Calculated properties

When a two-dimensional (2D) nanosheet of Sb2S2Te is calculated with HSE12s, the E_vac − E_CBM is 4.76 eV.
When a sheet of CrSCl (two layers, parallel, Cl over Cr) is calculated with LAK (remark: doubtful), the E_vac − E_CBM is 5.68 eV.
We ran LDA on a sheet of CaTlSCl (two layers, parallel, Tl over S) (remark: doubtful) and found that its E_vac − E_CBM is 6.22 eV.
We ran HISS+SOC on a sheet of LuOBr (two layers, turned 180°, Br over O) and found that its E_vac − E_CBM is 2.80 eV.
We ran r2SCAN+D3(BJ) on a sheet of Sc2Se3 (two layers, parallel, Se over Sc) and found that its E_vac − E_CBM is 4.96 eV.
We ran r2SCAN+D3(BJ) on a sheet of GaTeSiAs (two layers, turned 180°, Te over As) (remark: doubtful) and found that its E_vac − E_CBM is 4.59 eV.
When a two-dimensional (2D) nanosheet of Sb2SSe2 (bilayer, 0° twist, Se atop S) is calculated with HSE03, the E_vac − E_CBM is 4.86 eV.
We ran rVV10 on a two-dimensional (2D) nanosheet of CaMgSbI (two monolayers stacked with a 180° twist, iodine above iodine) and found that its E_vac − E_CBM is 3.75 eV.
We ran rev-vdW-DF2 on a two-dimensional (2D) nanosheet of PbAt2 (double layer, interlayer rotation 180°, At at the Pb top site) and found that its E_vac − E_CBM is 4.11 eV.
We ran HSE06+D3 on a two-dimensional (2D) nanosheet of SiP (double layer, interlayer rotation 180°, P at the Si top site) and found that its E_vac − E_CBM is 4.38 eV.
We ran r2SCAN+D3(BJ) on a sheet of Po2Bi2S and found that its E_vac − E_CBM is 4.18 eV.
When a two-dimensional (2D) nanosheet of Ca2In2S5 (bilayer, 0° twist, S atop S) is calculated with rVV10, the E_vac − E_CBM is 5.20 eV.